Computed values

DFT-r2SCAN run on Ge (germanium), zirconium at a substitutional site, using measured cell parameters, net charge 0 finished: average net Bader charge of 3 germanium atoms at a distance of 2.6 Å from the defect centre = -0.33 e, Bader charge of one Ge atom 2.9 Å from the defect center = -0.11 e, average net Bader charge of 3 germanium atoms at a distance of 3.2 Å from the defect centre = -0.14 e, average net Bader charge of 3 germanium atoms at a distance of 3.8 Å from the defect centre = -0.02 e, average net Bader charge of 5 germanium atoms at a distance of 4.3 Å from the defect centre = 0.01 e